DFT results

When La₂N₂S (No. 15) is calculated with r2SCAN+SOC (remark: The undoped crystal's own electrons and holes change the coefficient by 10 μV/K or more up to 10¹⁹ per cm³ at 900 K, and the second set's often at heavier doping and lower temperature too. Those values hang on the gap, and on giving electrons and holes the same relaxation time. r2SCAN usually makes a gap too narrow. HSE06 gives these bands a gap of 1.26 eV), the intrinsic conductivity per unit relaxation time (σ/τ) at T = 600 K is 0.0045 ×10¹⁸ per Ω m s and the intrinsic conductivity per unit relaxation time (σ/τ) at T = 900 K is 0.13 ×10¹⁸ per Ω m s.